With r²SCAN, we obtain for CNTi2V2 (C2/m) (-0.5% biaxial strain in the (001) plane) a lattice constant a of 9.047 Å, a lattice constant b of 6.810 Å, a lattice constant c of 5.990 Å, a density of 5.323 g/cm³, a mean distance to the nearest neighbour of 2.015 Å and a shortest distance from N to its first shell of neighbours of 1.988 Å.
With GGA-PBEsol, we obtain for 4H-SrMnO3 (P63/mmc) (+0.8% uniaxial strain along [1-100]) (remark: not the ground state) a mean transverse strain of -0.194 %.
Calculations on pyrite-type platinum dibismuthide (Pa-3) with GGA-PBE yield an energy of formation of -0.2 eV per atom.
Calculations on Ge2MnO7Y (Cmme) with PBE+U yield a lattice constant a of 7.927 Å, a lattice constant b of 13.43 Å and a lattice constant c of 4.815 Å.
With GGA-PBE, we obtain for PbSeTeZn (R3m) an energy of formation of -0.4 eV per atom.
With GGA-PBEsol, we obtain for La5Si3 (I4/mcm) an energy of formation of -0.6 eV per atom.
Calculations on As3Nb2P5W2 (Cm) (+2% uniaxial strain along [010]) with r²SCAN yield a lattice constant a of 8.856 Å, a lattice constant b of 3.344 Å, a lattice constant c of 13.37 Å, a density of 7.873 g/cm³, a mean distance to the nearest neighbour of 2.485 Å and a shortest distance from W to its first shell of neighbours of 2.495 Å.
With GGA-PBEsol, we obtain for W2MoO9 (Cmmm) (+2% biaxial strain in the (001) plane) (remark: doubtful: the gap is so narrow that the bands may be inverted) a hole mass (harmonic mean over directions) of 1.888 m_e.